Calculated properties

Calculations on the recoil ejection of AlF from the surface of AlN(0001), with three F for every four top Al atoms (kick along the outward normal to the group AlF as a whole with ligands that it shared with its neighbours, which has 3 Al-N, 1 Al-F and 1 F-Al bonds to the surface and whose Al lies 1.69 Å below the highest atom, 1.00 nm² cell at 0 K) with DFT-r2SCAN yield a mean Bader charge of the Al bonded to it (before the kick) of 2.43 e, a mean Bader charge of the F bonded to it (before the kick) of -0.90 e and a mean Bader charge of the N bonded to it (before the kick) of -2.36 e.